Crystal & Case & Theory & Remark & Initial-state Ga 2p binding-energy shift from the perfect crystal (mean over 2 atoms 1.8 Å from the defect's centre, the lower in value of 2 sorts there) [eV] & Initial-state Ga 2p binding-energy shift from the perfect crystal (one atom 1.8 Å from the defect's centre, the higher in value of 2 sorts there) [eV] & Initial-state Ga 2p binding-energy shift from the perfect crystal (mean over 4 atoms 3.1 Å from the defect's centre) [eV] & Initial-state Ga 2p binding-energy shift from the perfect crystal (mean over 2 atoms 4.0 Å from the defect's centre) [eV] \\
\hline
zinc-blende gallium monoarsenide & gallium-gallium pair (Ga$_{As}$–Ga$_{As}$), charge -2 & r²SCAN & such values missed their lab check, which had only other elements; one k-point can split like atoms by about 0.3 eV & -1.60 & -0.71 & -1.12 & -0.54 \\